Relaxed structures from a DFT study of Rh (Fm-3m); in tension along [221]

They can include metastable forms, forms that only their symmetry keeps from distorting, and reference structures, such as a clean host or a free molecule. Many lattices were held, and may come from another functional.

The crystal (Rh), relaxed in r2SCAN with its tensile strain held at 1% and its other strains free:
{"group": "C2/m", "cell": {"a": 4.646, "b": 2.684, "c": 2.711, "beta": 125.3}, "sites": [["Rh", "2a", 0, 0, 0]]}

The crystal (Rh), relaxed in r2SCAN with its tensile strain held at 2.5% and its other strains free:
{"group": "C2/m", "cell": {"a": 4.636, "b": 2.679, "c": 2.749, "beta": 125.41}, "sites": [["Rh", "2a", 0, 0, 0]]}

The crystal (Rh), relaxed in r2SCAN with its tensile strain held at 5% and its other strains free:
{"group": "C2/m", "cell": {"a": 4.622, "b": 2.671, "c": 2.814, "beta": 125.76}, "sites": [["Rh", "2a", 0, 0, 0]]}

The crystal (Rh), relaxed in r2SCAN with its tensile strain held at 7.5% and its other strains free:
{"group": "C2/m", "cell": {"a": 4.613, "b": 2.663, "c": 2.884, "beta": 126.42}, "sites": [["Rh", "2a", 0, 0, 0]]}

The crystal (Rh), relaxed in r2SCAN with its tensile strain held at 12.5% and its other strains free:
{"group": "C2/m", "cell": {"a": 4.617, "b": 2.648, "c": 3.051, "beta": 129.47}, "sites": [["Rh", "2a", 0, 0, 0]]}

The crystal (Rh), relaxed in r2SCAN with its tensile strain held at 8.75% and its other strains free:
{"group": "C2/m", "cell": {"a": 4.611, "b": 2.659, "c": 2.922, "beta": 126.98}, "sites": [["Rh", "2a", 0, 0, 0]]}

The crystal (Rh), relaxed in r2SCAN with its tensile strain held at 11.25% and its other strains free:
{"group": "C2/m", "cell": {"a": 4.615, "b": 2.652, "c": 3.005, "beta": 128.44}, "sites": [["Rh", "2a", 0, 0, 0]]}

The crystal (Rh), relaxed in r2SCAN with its tensile strain held at 10% and its other strains free:
{"group": "C2/m", "cell": {"a": 4.611, "b": 2.656, "c": 2.962, "beta": 127.63}, "sites": [["Rh", "2a", 0, 0, 0]]}

The crystal (Rh), relaxed in PBEsol with its tensile strain held at 1% and its other strains free:
{"group": "C2/m", "cell": {"a": 4.622, "b": 2.67, "c": 2.697, "beta": 125.3}, "sites": [["Rh", "2a", 0, 0, 0]]}

The crystal (Rh), relaxed in PBEsol with its tensile strain held at 2.5% and its other strains free:
{"group": "C2/m", "cell": {"a": 4.611, "b": 2.665, "c": 2.734, "beta": 125.41}, "sites": [["Rh", "2a", 0, 0, 0]]}

The crystal (Rh), relaxed in PBEsol with its tensile strain held at 5% and its other strains free:
{"group": "C2/m", "cell": {"a": 4.598, "b": 2.658, "c": 2.799, "beta": 125.75}, "sites": [["Rh", "2a", 0, 0, 0]]}

The crystal (Rh), relaxed in PBEsol with its tensile strain held at 7.5% and its other strains free:
{"group": "C2/m", "cell": {"a": 4.588, "b": 2.651, "c": 2.868, "beta": 126.37}, "sites": [["Rh", "2a", 0, 0, 0]]}

The crystal (Rh), relaxed in PBEsol with its tensile strain held at 12.5% and its other strains free:
{"group": "C2/m", "cell": {"a": 4.587, "b": 2.637, "c": 3.029, "beta": 129.13}, "sites": [["Rh", "2a", 0, 0, 0]]}

The crystal (Rh), relaxed in PBEsol with its tensile strain held at 8.75% and its other strains free:
{"group": "C2/m", "cell": {"a": 4.585, "b": 2.647, "c": 2.905, "beta": 126.86}, "sites": [["Rh", "2a", 0, 0, 0]]}

The crystal (Rh), relaxed in PBEsol with its tensile strain held at 11.25% and its other strains free:
{"group": "C2/m", "cell": {"a": 4.585, "b": 2.641, "c": 2.984, "beta": 128.14}, "sites": [["Rh", "2a", 0, 0, 0]]}

The crystal (Rh), relaxed in PBEsol with its tensile strain held at 10% and its other strains free:
{"group": "C2/m", "cell": {"a": 4.584, "b": 2.644, "c": 2.944, "beta": 127.43}, "sites": [["Rh", "2a", 0, 0, 0]]}

The crystal (Rh), relaxed in RPBE with its tensile strain held at 1% and its other strains free:
{"group": "C2/m", "cell": {"a": 4.711, "b": 2.721, "c": 2.749, "beta": 125.3}, "sites": [["Rh", "2a", 0, 0, 0]]}

The crystal (Rh), relaxed in RPBE with its tensile strain held at 2.5% and its other strains free:
{"group": "C2/m", "cell": {"a": 4.701, "b": 2.717, "c": 2.787, "beta": 125.4}, "sites": [["Rh", "2a", 0, 0, 0]]}

The crystal (Rh), relaxed in RPBE with its tensile strain held at 5% and its other strains free:
{"group": "C2/m", "cell": {"a": 4.688, "b": 2.71, "c": 2.853, "beta": 125.75}, "sites": [["Rh", "2a", 0, 0, 0]]}

The crystal (Rh), relaxed in RPBE with its tensile strain held at 7.5% and its other strains free:
{"group": "C2/m", "cell": {"a": 4.679, "b": 2.702, "c": 2.924, "beta": 126.38}, "sites": [["Rh", "2a", 0, 0, 0]]}

The crystal (Rh), relaxed in RPBE with its tensile strain held at 12.5% and its other strains free:
{"group": "C2/m", "cell": {"a": 4.681, "b": 2.688, "c": 3.09, "beta": 129.2}, "sites": [["Rh", "2a", 0, 0, 0]]}

The crystal (Rh), relaxed in RPBE with its tensile strain held at 8.75% and its other strains free:
{"group": "C2/m", "cell": {"a": 4.677, "b": 2.699, "c": 2.962, "beta": 126.89}, "sites": [["Rh", "2a", 0, 0, 0]]}

The crystal (Rh), relaxed in RPBE with its tensile strain held at 11.25% and its other strains free:
{"group": "C2/m", "cell": {"a": 4.678, "b": 2.692, "c": 3.043, "beta": 128.2}, "sites": [["Rh", "2a", 0, 0, 0]]}

The crystal (Rh), relaxed in RPBE with its tensile strain held at 10% and its other strains free:
{"group": "C2/m", "cell": {"a": 4.676, "b": 2.695, "c": 3.002, "beta": 127.48}, "sites": [["Rh", "2a", 0, 0, 0]]}
